DFT results

With HSE06, we obtain for Ca4Zr3V8TcO32 (space group #42) a calculated energy gap of 2.91 eV. Calculations on a neutral vacancy on the oxygen sublattice in ScMoO4 (space group #12) with r²SCAN yield a total magnetic moment difference (cell with one vacancy minus perfect cell) of 0.00 μ_B. With DD-r2SCANH with spin-orbit coupling, we obtain for HfSnO4 (space group #65) a lowest direct band-to-band transition energy minus band gap in DD-r2SCANH of 0.00 eV. With r2SCAN+DMFT at 600 K with a fixed double counting, we obtain for A15 V3Au (double counting: fixed, kelvin: 600) a spectral weight on magnetic ions normalised to the total at the poorer edge of the DMFT energy gap, assigned 0 if there is no gap or a broad band sets it of 0.00 %. Calculations on a neutral vacancy on the bromine sublattice in Na2SbBr5 (space group #5) (Br-rich) with r2SCAN+rVV10 yield a ΔE_f of 1.86 eV. With HSE06, we obtain for half-Heusler LiMgAs a calculated minimum vertical gap between the valence and conduction bands of 2.55 eV and a calculated band gap including spin-orbit coupling of 1.84 eV. With r²SCAN, we obtain for Ti2N (space group #162) a G-modulus of 104 GPa and a modulus of elasticity in tension of 267 GPa. With r²SCAN, we obtain for the dilute limit of Mg doping in MgCu47Sn16 (space group #8) (remark: with the Mg on Sn) a dissolution energy of the dopant of -0.29 eV, an enthalpy of solution of the dopant at saturation of 0.42 eV, a solute misfit volume ΔV of -3.7 Å³ and a binding energy E_bind between a dopant atom and a vacancy of -0.06 eV.